First-principles data

Compound  Symmetry  System  Theory  Remark  Result
alpha-quartz silicon(IV) oxide  #154  phosphorus incorporated on the oxygen sublattice, net spin 1 μB at charge +2 and 2 μB at charge +1, in a metastable form at charge +2  DD-r²SCAN  it has rearranged away from the named sites; the spin is unsure; such values missed their lab check  relaxation energy in charge state +2, from the equilibrium geometry of charge state +1 2.72 eV; relaxation energy in charge state +1, from the equilibrium geometry of charge state +2 3.14 eV
RuH2(PF3)4 on Ru(0001) with 5.7 preadsorbed CO per nm²  -  1.59 nm² cell  rev-vdW-DF2  this method missed its lab check on clean surfaces; it may split as it lands  adsorption energy ΔE_ads (exothermic negative) -1.80 eV
InGaZnO4 (amorphous)  -  Ga atom (bonded to 4 O; 3.51 Å from the defect) at interstitial H (charge -1; as H on metal; nearest metals Zn at 1.6 Å, Zn at 1.7 Å, Ga at 2.5 Å, Ga at 2.8 Å and In at 3.5 Å)  DFT (r2SCAN)  such values missed their lab check; a learned potential made the glass; usually not the lowest form at this charge; includes a lasting rearrangement of the glass  ⁷¹Ga quadrupolar coupling constant C_Q 17.9 MHz; quadrupolar asymmetry parameter ηQ 0.27
fluorinated monoclinic HfO2(-111), with 18.3 F per nm²  -  one impact of a neutral 25 eV Ar atom, incident along the normal, aimed at a point 0.1 Å from the highest Hf atom, on a line that passes 0.54 Å from F 1.8 Å above the top and 0.10 Å from Hf at the top, slab at 0 K, at the moment of the greatest force on the projectile  r²SCAN molecular dynamics  one trajectory, not a mean  force acting on the projectile 27.2 eV/Å; projectile distance to the closest fluorine atom 1.58 angstrom; depth of the incident particle beneath the highest host atom (negative when above) -2.90 angstrom; projectile KE 10.49 eV
clean Si(001)-2×1  -  reaction SbH3(g) → SbH2* + H* (dissociative adsorption) at the two atoms of one dimer (bare Si and bare Si), 2.36 nm² cell  r²SCAN+rVV10  -  TS distance between the Sb and Si atoms that become bonded 2.60 angstrom; TS distance between the H and Si atoms that become bonded 2.25 angstrom; transition-state interatomic distance of the Sb–H bond broken in the reaction 1.80 angstrom; lower bound on ν_imag at the transition state 776 1/cm
aluminium antimonide  -  hydrogen incorporated on the antimony sublattice, charge -2, H relaxed off the site, like an interstitial beside a vacancy  hybrid DFT (HSE06)  from a small supercell, whose images affect the defect strongly; rough, as an atom is too loosely held to be harmonic  H–Al bond-stretching force constant (closest Al atom among the neighbours of H and of its original site) 6.6 eV/Å²; spring constant for stretching between hydrogen and the 2nd closest aluminum atom adjacent to it or to its initial position 1.4 eV/Å²; radial force constant for the 3rd to 4th shortest H–Al contacts (counting Al atoms neighbouring H or its unrelaxed site) 0.1 eV/Å²; H–Sb bond-stretching force constant k (2 closest Sb among the neighbours of H and of its original site) 0.6 eV/Å²
H-transfer step from adsorbed CH2C(O)CHC(CH2)O to the Mo(321) surface, CH2C(O)CHC(CH2)O* → CH2C(O)CHC(CH)O* + H*  -  -  RPBE//rev-vdW-DF2  -  ETS − EIS, with the adsorbed reactant as initial state 0.72 eV
Ga2O3 (amorphous)  -  O atom (bonded to 3 Ga; 3.81 Å from the defect) at an O vacancy (charge +2; the missing O was bonded to 3 Ga; nearest metals Ga at 1.9 Å, Ga at 2.1 Å, Ga at 2.3 Å, Ga at 3.0 Å and Ga at 3.1 Å)  HSE06 on r²SCAN geometries  such values missed their lab check; a learned potential made the glass; includes a lasting rearrangement of the glass  ¹⁷O QCC (C_Q) 5.49 MHz
amorphous Si3N4 with 4.3 NH2 and 4.3 NH per nm²  -  reaction N-H* + Hf(OiPr)4 → N-Hf(OiPr)3* + iPrOH (Hf(OiPr)4 = tetraisopropoxohafnium) at a full inhibitor layer of acetic acid (bound by AcOH + NH2* → C2H3O2* + NH3; 4.3 per nm²), 1.16 nm² cell, gas at 10 Pa  transition-state theory on r²SCAN+rVV10  not checked against measurements; its edge-sharing tetrahedra may be unusually reactive; one patch of a glass that a learned potential made; the slab has a lower form; with estimated vibrations  log10(k_rev/s⁻¹) at 250 °C 8.7; log10 of the reaction probability at 250 °C -15.5
gas-phase dissociative electron attachment e⁻ + AlH2Me → AlH2⁻ + CH3  -  -  ωB97M-V//ωB97X-D3(BJ)  not checked against measurements  thermodynamic threshold (T = 0 K) 2.48 eV